[r2SCAN+rVV10] (11-20) surface of wurtzite (P63mc) ZnO, with water at a chemical potential of -1.5 eV from a free molecule's energy at 0 K, lowest termination found (remark: not checked against measurements): surface energy = 1.35 J m⁻², adsorbed water coverage = 0 H2O per nm²
[r2SCAN+rVV10] (010) surface of β (C2/m) Ga2O3, with water at a chemical potential of -1.5 eV from a free molecule's energy at 0 K, lowest termination found (remark: this method missed its lab check): surface energy = 1.52 J m⁻²